Calculated properties

We ran DFT-PBEsol on monoclinic AlGaO$_{3}$ and found that its mixing enthalpy with respect to C2/m Al$_{2}$O$_{3}$ and C2/m Ga$_{2}$O$_{3}$ is -15.52 meV per atom.